Computed values

With r2SCAN molecular dynamics, we obtain for the recoil ejection of F from the surface of hydroxylated monoclinic HfO2(-111), with 2.3 terminal OH and 2.3 bridging OH per nm², then modified (OH replaced by F: 3.1 per nm²) (kick along the outward normal to the F atom, which has 2 F-Hf bonds to the surface and lies 0.81 Å below the highest atom, 1.31 nm² cell at 0 K, one trajectory after a recoil of 7.957 eV) a F height change z(6.11 fs) − z(0) of 0.54 Å, a F height change z(12.77 fs) − z(0) of 1.07 Å, a F height change z(18.91 fs) − z(0) of 1.52 Å, a F height change z(27.07 fs) − z(0) of 2.05 Å, a F height change z(35.97 fs) − z(0) of 2.58 Å and a F height change z(44.97 fs) − z(0) of 3.08 Å.
Calculations on the recoil ejection of F from the surface of initially bare Mo(100), then modified (added F: 7.6 per nm²) (kick along the outward normal to the F atom, which has 2 F-Mo bonds to the surface and lies 0.01 Å below the highest atom, 0.79 nm² cell at 0 K, one trajectory after a recoil of 6.058 eV) with r2SCAN molecular dynamics (remark: the fragment may still share charge with the slab where its flight was stopped) yield a F height change z(7.08 fs) − z(0) of 0.54 Å, a F height change z(15.23 fs) − z(0) of 1.07 Å, a F height change z(23.38 fs) − z(0) of 1.51 Å and a F height change z(35.24 fs) − z(0) of 2.04 Å.
With r2SCAN molecular dynamics, we obtain for the recoil ejection of F from the surface of clean Al(100) surface after addition of 25.1 F/nm² (individual trajectory of fluorine recoiling perpendicularly outward from the very top of the slab, initial kinetic energy 9.64 eV, 2 F–Al bonds to the surface, 0 K, 1.27 nm² cell) (remark: the fragment may still share charge with the slab where its flight was stopped) a F height change z(5.58 fs) − z(0) of 0.54 Å, a F height change z(11.89 fs) − z(0) of 1.07 Å, a F height change z(18.01 fs) − z(0) of 1.51 Å, a F height change z(26.65 fs) − z(0) of 2.05 Å and a F height change z(36.89 fs) − z(0) of 2.58 Å.
With r2SCAN molecular dynamics, we obtain for the recoil ejection of F from the surface of F-bearing amorphous Al2O3, rearranged (F atom 1.58 Å below the topmost atom, with 2 F-Al bonds to the surface, 9.44 eV recoil along the outward surface normal, 1.11 nm² cell, 0 K, single trajectory) (remark: a learned potential made the glass) a F height change z(60.2 fs) − z(0) of 3.57 Å.